Q: What does r2SCAN+U, with independent particles give for quadruple perovskite CaCu₃Ti₄O₁₂ (gap: own, wavelength: 248, period: 100, width: 30, height: 150)?
A: The film n at 248 nm is 1.99 and the k_film(248 nm) is 1.56.

Q: What does r2SCAN+U with the gap of VASP's G₀W₀@r2SCAN, with independent particles give for Ni2PdPtO6 (space group R3) (gap: G0W0, wavelength: 248, period: 100, width: 30, height: 150)?
A: The film n at 248 nm is 2.60 and the k_film(248 nm) is 1.85.

Q: What does r2SCAN+rVV10, with independent particles give for Hf₄AsN₄Cl₂ (space group R-3m, No. 166) (gap: HSE06, wavelength: 248, period: 100, width: 30, height: 150)?
A: The film n at 248 nm is 2.75 and the k_film(248 nm) is 1.37.

Q: What does r2SCAN with the gap of G₀W₀@r2SCAN, with independent particles give for Sr4Ca5MgTe10 (space group R-3m) (gap: G0W0, wavelength: 248, period: 100, width: 30, height: 150)?
A: The film n at 248 nm is 3.22 and the k_film(248 nm) is 1.12.

Q: What does r2SCAN, with independent particles give for the Sc-Zr-Au compound Sc₄ZrAu₅ (space group P4/m, No. 83) (gap: HSE06, wavelength: 248, period: 100, width: 30, height: 150)?
A: The film n at 248 nm is 2.40 and the k_film(248 nm) is 1.56.

Task: estimate the PBEsol with the gap of HSE06, with independent particles result for 3R-CuRhO₂ (gap: HSE06, wavelength: 248, period: 100, width: 30, height: 150).
Answer: film n at 248 nm 3.01 and k_film(248 nm) 1.62

Task: estimate the r2SCAN, with independent particles result for La2NiIrSi2 (space group Imm2) (gap: HSE06, wavelength: 248, period: 100, width: 30, height: 150).
Answer: film n at 248 nm 2.05 and k_film(248 nm) 1.83

Task: estimate the r2SCAN+U with the gap of HSE06, with independent particles result for the niobium vanadium oxide NbV₃O₁₀ (space group Pc, No. 7) (gap: HSE06, wavelength: 248, period: 100, width: 27, height: 150).
Answer: film n at 248 nm 2.82 and k_film(248 nm) 1.56

Task: estimate the r2SCAN, with independent particles result for the tin tantalum sulfide SnTaS₂ (space group P-6m2, No. 187) (gap: HSE06, wavelength: 248, period: 100, width: 30, height: 120).
Answer: film n at 248 nm 2.76 and k_film(248 nm) 1.56

Task: estimate the r2SCAN with the gap of HSE06, with independent particles result for Sn₂OIF (space group Cccm, No. 66) (gap: HSE06, wavelength: 248, period: 100, width: 30, height: 150).
Answer: film n at 248 nm 2.83 and k_film(248 nm) 1.85

Q: What does PBEsol, with independent particles give for the magnesium niobium nitride MgNb₂N₃ (space group P6₃/mcm, No. 193) (gap: HSE06, wavelength: 248, period: 100, width: 30, height: 150)?
A: The film n at 248 nm is 2.85 and the k_film(248 nm) is 1.64.

Task: estimate the r2SCAN+rVV10 with the gap of G₀W₀@r2SCAN, with independent particles result for ScHfIrPtSb₂ (space group P3m1, No. 156) (gap: G0W0, wavelength: 248, period: 100, width: 30, height: 150).
Answer: film n at 248 nm 2.90 and k_film(248 nm) 2.09